| Compound | Space group | System | Method | Remark | Result |
|---|---|---|---|---|---|
| rhombohedral perovskite AlLaO3 | - | Ta in an interstitial position (Ta_i) | r2SCAN | the spin is unsure; a lower state may be missing | number of unpaired electrons in the +3 charge state 0.0; number of unpaired electrons in the +2 charge state 1; number of unpaired electrons in the +1 charge state 2; number of unpaired electrons in the 0 charge state 1; number of unpaired electrons in the -1 charge state 0.0 |
| SiF3–OSi(OH)F2 + H2O (aqueous Si–O cleavage assisted by H3PO4, SiO2 cluster model) | - | 3 extra explicit H2O, [etchant] = 1 M, associative pathway | PBE0-D3(BJ)/SMD//B3LYP-D4 | this method missed its lab check; the change with temperature is unreliable; a lower path may exist | log10 k (Eyring, per bond, k in s⁻¹, 80 °C, 1 M etchant) 5.3; log10 k (Eyring, per bond, k in s⁻¹, 160 °C, 1 M etchant) 4.8 |
| a-InGaO (In:Ga = 2:1) | - | Ga atom (bonded to 5 O; to 4 O without the defect; 3.25 Å from the defect) at an O vacancy (charge +2; the missing O was bonded to 2 In and 1 Ga; nearest metals Ga at 2.0 Å, In at 2.3 Å, In at 2.5 Å, Ga at 2.7 Å and In at 3.0 Å) | LAK on r²SCAN geometries | such values missed their lab check; a learned potential made the glass; the sign means little, as η is near 1 | C_Q (e²qQ/h) of ⁷¹Ga -21.6 MHz |
| monoclinic O2Zr | P21/c | Sc dopant on a Zr site adjacent to a La dopant on a Zr site (Sc_Zr–La_Zr), charge -1, spin 1/2, about C1 symmetry, nucleus: Zr with 7 O at 2.06 to 2.23 Å, 3.11 Å from the atom with the most spin | r²SCAN on HSE06 geometries | this charge is never the stable one | ⁹¹Zr nuclear quadrupole coupling constant (NQCC) -19.4 MHz; net spin within the atom's Voronoi cell -0.005 electrons |
| diamond cubic Si | Fd-3m | interstitial Pd, neutral, 1e20 defects/cm³ | PBEsol (partly with r²SCAN force constants) + T-matrix and Boltzmann transport | the same calculation in r2SCAN missed its lab check; rough, as an atom is too loosely held to be harmonic | lattice thermal conductivity κL at 300 K for a boundary mean free path of 20 nm 11.9 W/(m·K); lattice thermal conductivity κL at 300 K for a boundary mean free path of 100 nm 22.6 W/(m·K); lattice thermal conductivity κL at 300 K for a boundary mean free path of 1000 nm 34.0 W/(m·K) |
| 2-atom Pd cluster on the β-Si3N4(10-10) surface terminated by 4.5 NH2 and 4.5 NH per nm² | - | lowest-energy 2D structure, lying flat | r²SCAN+rVV10 | - | smallest Pd-Pd separation within the cluster 2.68 Å; minimum distance to surface N atoms 2.16 Å; sum of the Bader charges of the cluster atoms -0.19 e; μ_spin(cluster), Hirshfeld 0.0 μB; adhesion energy relative to the free cluster frozen in its supported geometry (positive = bound) 2.88 eV |
| Ge-Ge + O complex at a regular bond near the nitrided GeO2/Ge(001) interface | - | in the germanium, 1.1 Å away from interface 2 | HISS | one site in one model; shallow levels aren't counted; the defect moves or rebonds away from this site | charge state stable for all Fermi levels in the Ge band gap 0.00 e |
| amorphous InGaZnO4 quenched at 3 K/ps | - | undefected | HSE06 ΔSCF on r²SCAN geometries | such values missed their lab check; a learned potential made the glass | mean over 8 quenched samples of the change in the mean EB(O 1s) − EB(Ga 2p) relative to crystalline β-Ga2O3 -0.25 eV; Δ⟨EB(O 1s) − EB(Ga 2p)⟩ relative to crystalline β-Ga2O3, minimum of 8 quenched samples -0.29 eV; change in mean BE difference (O 1s minus Ga 2p) relative to crystalline β-Ga2O3, upper extreme of 8 quenched samples -0.18 eV; sample-to-sample variation (1σ) of the shift in the average O 1s minus Ga 2p binding-energy separation for 8 quenched samples 0.04 eV; Δ⟨BE(O 1s) − BE(In 3d)⟩ vs crystalline In2O3, mean of 8 quenched samples 0.11 eV; change in the mean O 1s − In 3d binding-energy difference relative to crystalline In2O3, lowest of 8 quenched samples -0.03 eV |
| OH-covered SiO2 (101) surface (α-cristobalite model) with 4.9 (Si-O)3Si-OH groups per nm² | - | etch step (*O)3SiF + HF(g) + HF(g) → (*O)2SiF2 + *OH + HF(g) (HF breaking the Si-O back bond, with a second HF as the proton's relay), 1.63 nm^2 surface supercell | RPBE//r²SCAN+rVV10 | not checked against measurements; a better way to the gas may need less | E_des(product) 0.11 eV |
| C2H5* → CH3* + CH2* on the Si-terminated HfSi(210) surface (b < c < a) | - | - | harmonic transition-state theory on r²SCAN+rVV10//rev-vdW-DF2 | the same calculation in rev-vdW-DF2 missed its lab check on barriers | base-10 logarithm of the forward reaction rate constant in s⁻¹ at 200 °C -0.1; base-10 logarithm of the forward reaction rate constant in s⁻¹ at 300 °C 2.2; base-10 logarithm of the forward reaction rate constant in s⁻¹ at 400 °C 3.9; base-10 logarithm of the per-site reverse rate constant in s⁻¹ at 300 °C and unit coverages 0.2 |
| w-AlN | - | Zr dopant on an Al site (Zr_Al), charge -1, spin 1, about C3v symmetry, nucleus: Al with 4 N at 1.89 to 1.92 Å, 4.58 Å from the atom with the most spin | HSE06 | - | aluminum-27 nuclear quadrupole coupling eQV_zz/h 2.77 MHz; ηQ 0.00; net spin within the atom's Voronoi cell 0.011 electrons; l = 0 projected spin population in the atom's PAW sphere -0.001 electrons; d-orbital spin population in the atom's PAW sphere 0.003 electrons |
| the reaction CH2CCHC* → CHCCHC* + H* on Al/Ru-terminated RuAl(110) | - | - | r²SCAN+rVV10//rev-vdW-DF2 | the same calculation in rev-vdW-DF2 missed its lab check; the slab's lower magnetic state isn't used | transition-state energy relative to the adsorbed reactant 0.40 eV |